Crystal & Method & Remark & Nearest Ti neighbor distance in the transition-state geometry of the most favorable hop [Å] & Height h at the TS of the most favorable hop, above the top atom of the clean surface [Å] & Absolute Hirshfeld spin moment of the adatom at the saddle point of the easiest hop [μ_B] \\
\hline
a single Ge adatom on Ti(0001) & GGA-PBEsol & the program warned about an electronic state & 2.51 & 1.82 & 0.00 \\